Calculations on AlGe2Pr [P-3m1, no. 164] with r2SCAN yield a theoretical density of 5.78 g cm⁻³, an energy above the lowest-energy combination of other phases of 20 meV per atom and a total DOS at the Fermi energy of 0.38 per eV per atom.

With r2SCAN+rVV10, we obtain for N2Sn2Th3 [C2/m, no. 12] a theoretical density of 9.25 g cm⁻³, an energy above the lowest-energy combination of other phases of -43 meV per atom, a cohesive energy per atom of 6.45 eV/atom and a total DOS at the Fermi energy of 0.16 per eV per atom.